Compound; Space group; Functional; Result
Lu2IrPt; Fm-3m; linear response in PBEsol; EPC constant λ 0.24
ScTc₃C; Pm3̄m; r²SCAN, for the best-conducting or the mean polarisation; energy of the first plasmon for the polarisation of highest conductivity or averaged over polarisations 11.98 eV
YSc₃B₂; P6/mmm; PBEsol; ΔEf -0.13 eV atom⁻¹
delafossite YCuO₂; R3̄m; r²SCAN, of the electrons alone, at long wavelengths; "optical refractive index 2.150; birefringence magnitude 0.157"
HP-LaPtSn; -; isotropic Eliashberg theory in PBEsol; isotropic Eliashberg Tc 0.0 K
MgZrRh2; Fm-3m; r²SCAN; magnetic moment 0.00 μ_B/atom
SrCaN; R3m; r²SCAN; "transparency bandwidth above the lowest plasmon energy 0.35 eV; width of the hyperbolic energy window 0.88 eV; C*ab 7; lightness index L* 53; a* 4; CIE b* -6"
CaGaAl; P6̄m2; PBEsol; magnetic moment 0.00 μ_B/atom